Calculated properties

1. β′-AgZn [Pm-3m]: r²SCAN logarithmic average phonon frequency ω_log in r2SCAN 9.1 meV, intrinsic London penetration depth calculated with r²SCAN 24 nm, clean-limit coherence length (r2SCAN) 10873 nm, λ⟨ω²⟩ (r2SCAN) 58 meV²
2. LiCoAl2O5 [P2/m]: r2SCAN+U cell volume per atom 9.7 Å^3/atom
3. BiAlO4 [I4_1md], temperature: 300: Boltzmann equation in PET-MAD, on a structure that the potential relaxed and DFT didn't off-diagonal fraction κOD/κL at 300 K (phonon Boltzmann transport, MLFF) 4 %, Γ_4ph/Γ_total of heat-carrying modes (300 K, BTE, ML potential) 4 %, phonon mean free path at 50% cumulative lattice thermal conductivity at 300 K (BTE, machine-learning potential) 46.3 nm
4. BeRh2O4 [Pnma]: r²SCAN calculated smallest direct band-gap energy Eg,dir 1.37 eV
5. NaMnZnGe2 [P4/nmm]: r²SCAN spin polarization of the current (negative for minority spin) 0.0 %, minimum plasma energy ħω_p over all directions 1.39 eV, intraband plasma frequency maximised over crystal directions 5.38 eV, resistivity–mean free path product 17.8 10⁻¹⁶ Ω m², ρλ figure of merit along the optimum axis 12.3 10⁻¹⁶ Ω m², worst-axis ρλ product 154.2 10⁻¹⁶ Ω m²
6. tungsten oxytribromide [Immm]: GGA-PBEsol cell volume per atom 26.5 Å^3/atom
7. LuInTe [P4/nmm]: r2SCAN+rVV10 (remark: the magnetic order is undecided) net magnetic moment μ 0.08 μB/atom
8. Li2PtN [P-3m1]: r²SCAN ρ 7.44 g/cc, E_coh 3.83 eV per atom, density of states at the Fermi energy 0.217 per eV per atom